Formula	Case	Functional	Length of the new Si-Si bond in the product [Å]
Si(100)-2×1:H, with a single H on every dimer atom	reaction Si-H* + Si3H8 → Si-SiH(SiH3)2* + H2, 1.18 nm² supercell	r2SCAN+rVV10	2.35